DFT results

- RaMnTeO6 [P312, no. 149]: AK13 net magnetic moment 0.33 μB/atom
- β-Co, parallel spins: TM net magnetic moment 1.71 μB/atom; vs experiment: Co (close-packed cubic, Fm-3m): saturation moment per atom 1.7 μB